DFT results

formula  functional  remark  bond dissociation enthalpy, ΔH_298 [kJ mol⁻¹]  entropy change of the reaction at 298 K and 1 bar [J/(mol K)]
gas-phase reaction GaHEt2 → GaEt2 + H  PBE0-D3(BJ)  not checked against measurements  320.9  109